When one impact of a neutral 14.3 eV Xe atom on bare Pt(111) slab (incident at 45° from the normal, on a line that passes 1.59 Å from Pt at the top and 1.69 Å from Pt at the top, slab at 0 K, at the moment of the greatest force on the projectile) is calculated with PBEsol on r²SCAN geometries (remark: not checked against measurements; one trajectory, not a mean), the potential energy (relative to the slab at rest and the projectile far away) is 3.82 eV.
When one impact of a neutral 35 eV Ar atom on free sheet of graphene (incident along the normal, on a line that passes 1.10 Å from C at the top and 1.11 Å from C at the top, slab at 0 K, at the moment of the greatest force on the projectile) is calculated with r²SCAN+rVV10 on r²SCAN geometries (remark: not checked against measurements; one trajectory, not a mean), the potential energy (relative to the slab at rest and the projectile far away) is 17.67 eV.